ordered Hf0.5Ti0.5O2 (space group Pc), neutral oxygen-site vacancy (V(O)) (site 2 of 4), cell size N_atoms = 24 by GGA-PBE → calculated widest gap near the Fermi level 2.606 eV, calculated gap between filled and empty levels 0.382 eV [measured: Hf0.5Ti0.5O2 (orthorhombic, Pbcn): optical gap = 3.42 eV (film, annealed, indirect allowed transition, XPS Hf:Ti 0.38:0.62, optical absorption)]
ordered PbS0.4Se0.4Te0.2 (space group R-3m) by HSE03 → calculated smallest direct gap 0.643 eV
SnSc2Te4 (tin scandium telluride) (space group R-3m), neutral scandium-on-tin antisite defect (Sc(Sn)), 28-atom supercell, elemental reference states by MACE-MPA-0 (machine-learned potential) (remark: doubtful: it includes the strain energy of another functional's geometry) → defect formation energy -1.58 eV
Sb2S3 (space group R-3m), atomically thin sheet, number of layers: 1 by HSE06@PBE → calculated smallest direct gap 1.397 eV [measured: bulk Sb2S3 (Pnma): smallest direct gap = 1.72 eV (single crystal, direct, optical absorption)]
ordered In0.75Ga0.25P (space group R3m), (11-20) surface, film 6.1 angstroms in thickness by GGA-PBEsol → ionization potential 5.27 eV
W2MoSi6 (tungsten molybdenum silicide) (space group Fmmm) by LDA (remark: doubtful) → density of states within about 0.2 eV of the Fermi level 0.087 states/eV per atom
Cd3SeTe2 (space group P3m1), (11-20) surface, 6.9 Å film by GGA-PBE → ionization potential 5.40 eV
BiSbSeTe2 (space group P21/m), atomically thin sheet, 2-layer by SevenNet-0+D3(BJ) (machine-learned potential) → cleavage energy 0.40 J/m²
InAlO3 (space group R3m), N substituting for O (site 1 of 3), 4.76% N by LDA → net spin moment of the cell 1 μB, largest spin moment on one atom 0.494 μB
ordered Hf0.5Ti0.5SSe (space group P2/m) by PBE+D3(BJ) (remark: without LO-TO splitting) → top optical phonon 327 cm⁻¹
GaAlNAs (space group P3m1), Be substituting for Al, under -1% of biaxial strain in the (0001) plane (on the ordered crystal's own axes), 1 in 9 by GGA-PBEsol → lattice constant a 3.525 Å, lattice constant c 5.973 Å, mean distance from the doped site to its nearest neighbour 1.683 Å, change in volume per atom -0.627 %
Co2ZrSi2 (space group I4/mmm), (100) surface, 5.6 Å film by GGA-PBE → work function 4.49 eV
Al2Pd3 (space group I4/mmm), (110) surface, 8.7 Å film by MEAM (force field) → surface energy 1.24 J/m²
ordered Mg0.5Cd0.25Zn0.25Te (space group Cm), neutral tellurium-site vacancy (V(Te)) (next to 3 Mg and 1 Zn), 32-atom supercell, elemental reference states by WC → defect formation energy 3.24 eV
AuAlAsBr (space group Cc), (010) surface, 18.2 Å film by GGA-PBEsol → surface energy 0.32 J/m²
4H(b)-TaSe2, atomically thin sheet, number of layers: 1 by r²SCAN → density of states within about 0.2 eV of the Fermi level 0.565 states/eV per atom
Al2NP (space group C222), +0.8% biaxial strain in the (110) plane, indexed on the ordered cell by PBE+D3(BJ) (remark: doubtful) → density of states within about 0.4 eV of the Fermi level 0.081 states/eV per atom
CoPtNiAl3 (space group C2/m) by GGA-PBE → shortest distance between two atoms 2.474 Å
intermetallic Zr2Ag (space group I4/mmm) by GGA-PBEsol → energy of formation -0.12 eV per atom
HfTa2NbC4 (hafnium tantalum niobium carbide) (space group C2/m), (010) surface, film 6.3 angstroms in thickness by r²SCAN → density of states within about 0.2 eV of the Fermi level 0.412 states/eV per atom
In2GaPAs2 (space group Cm) by GGA-PBEsol → lattice constant a 13.74 Å, lattice constant b 4.152 Å, lattice constant c 5.881 Å, density 5.250 g/cm³, mean distance to the nearest neighbour 2.457 Å, β of the conventional cell 115.2 °
Ga4Te2SeS (space group P3m1), neutral S vacancy, 32-atom cell by PBE+D3(BJ) → calculated gap between filled and empty levels 0.194 eV
Pt2Si3 (platinum silicide) (space group P63/mmc), (0001) surface, film 6.0 angstroms in thickness by optB88-vdW → work function 4.43 eV
Sr2TiSnO6 (strontium titanium tin oxide) (space group I4/m) by HSEsol → calculated band gap 4.57 eV
ScGaAlN3 (space group P3m1), neutral Ga vacancy, 24-atom cell by GGA-PBE (remark: doubtful: the moment doesn't fit the electron count, so bands are partly filled on this k-mesh) → net spin moment of the cell 1.739 μB, largest spin moment on one atom 0.192 μB
Li2ZnOSe (space group P4/mmm), neutral selenium-on-zinc antisite defect (Se(Zn)), cell size N_atoms = 40 by GGA-PBE → mean outward shift of the defect site's first shell of neighbours 0.033 Å, largest shift of a host atom 0.355 Å
In6Te2SSe3, atomically thin sheet by PBE+D3(BJ) (remark: doubtful) → ionization potential 5.67 eV
W3Cr2MoN6 (space group R3) by PET-OMat-S (machine-learned potential) → elastic constant C44 272.1 GPa, highest zone-centre vibration of the computed cell 652.2 cm⁻¹, Poisson's ratio (Hill average) 0.239, longitudinal speed of sound in a polycrystal 7.294 km/s, transverse speed of sound in a polycrystal 4.270 km/s, elastic Debye temperature 664.6 K
ordered Sn0.5Ge0.5S0.5Te0.5 (space group R3m) by GGA-PBEsol → lattice constant a 4.105 Å, lattice constant c 20.47 Å, density 5.852 g/cm³, mean distance to the nearest neighbour 2.787 Å, shortest distance between two atoms 2.743 Å
MoSeTe (space group P-6m2), Nb substituting for Mo (next to 3 Se and 3 Te), 25% Nb by LDA (remark: doubtful: the moment doesn't fit the electron count, so bands are partly filled on this k-mesh) → net spin moment of the cell 0.562 μB, largest spin moment on one atom 0.255 μB
Ge2Sb2SeTe4 (space group Cm) by r²SCAN → energy of formation -0.06 eV per atom
BiSb3Te6 (space group Pm), atomically thin sheet, 2-layer by PBE+D3(BJ) → ionization potential 4.73 eV